NiK3O2 (P42/mnm) by DFT (r2SCAN) (remark: has imaginary modes) → maximum imaginary frequency in the phonon spectrum (given as negative) -25 cm-1, phonon cut-off frequency ν_max 723 cm-1, highest LO phonon frequency at Γ 720 cm-1